Computed values

* ZrIrGe (Pnma): DFT (PBE) modulus of elasticity in shear 89 GPa, Young's modulus E 230 GPa
* hexagonal W3Ru4B3 (P63mc): r2SCAN meta-GGA modulus of elasticity in shear 113.6 GPa, Young's modulus E 306 GPa
* Pr2Fe3Co6Si9 (I4/mmm): r2SCAN meta-GGA modulus of elasticity in shear 109 GPa, Young's modulus E 271 GPa
* cubic ordered Zr0.5Ti0.5Re (Fm-3m): r2SCAN meta-GGA modulus of elasticity in shear 80 GPa, Young's modulus E 215 GPa
* orthorhombic RbAgBr2 (Cmcm): r2SCAN+rVV10 modulus of elasticity in shear 9 GPa, Young's modulus E 24 GPa
* HfNbGe (I4/mmm): r2SCAN meta-GGA modulus of elasticity in shear 68 GPa, Young's modulus E 178 GPa
* monoclinic Co5Al3O12 (C2/m): r2SCAN+U modulus of elasticity in shear 105 GPa, Young's modulus E 273 GPa
* rhombohedral Pb3Sb4O13 (R3m): r2SCAN meta-GGA modulus of elasticity in shear 84 GPa, Young's modulus E 210 GPa
* monoclinic NiP2 (C2/c): r2SCAN meta-GGA modulus of elasticity in shear 76 GPa, Young's modulus E 188 GPa
* cubic ZrOsSe (F-43m): r2SCAN+rVV10 modulus of elasticity in shear 56 GPa, Young's modulus E 152 GPa
* LiPt2Si (I4/mmm), no spin: r2SCAN meta-GGA modulus of elasticity in shear 52 GPa, Young's modulus E 142 GPa
* orthorhombic Y2Fe2ZnSi3 (Amm2): r2SCAN meta-GGA modulus of elasticity in shear 73 GPa, Young's modulus E 180 GPa
* jeppeite (K2Ti6O13): r2SCAN+rVV10 modulus of elasticity in shear 61 GPa, Young's modulus E 158 GPa [measured: Young's modulus 274 GPa (single crystal, 298 K, whisker, along its axis)]
* Ni6SiO8 (Fm-3m): r2SCAN+U modulus of elasticity in shear 106 GPa, Young's modulus E 269 GPa
* rhombohedral BiB3O6 (R3): r2SCAN meta-GGA modulus of elasticity in shear 63 GPa, Young's modulus E 167 GPa
* orthorhombic PaPS (Cmmm), NSP calculation: r2SCAN+rVV10 modulus of elasticity in shear 68.5 GPa, Young's modulus E 173 GPa